DFT results

| formula | functional | r_F–H (new bond in product 2) [angstrom] | MBO(F–H) for the new bond in the second product | Hirshfeld charge at the F center of the second product [e] |
|---|---|---|---|---|
| gas-phase abstraction Si(CH3)3(N(CH3)2) + F → Si(CH3)3(N(CH2)(CH3)) + HF | ωB97X-D3(BJ) | 0.93 | 0.97 | -0.22 |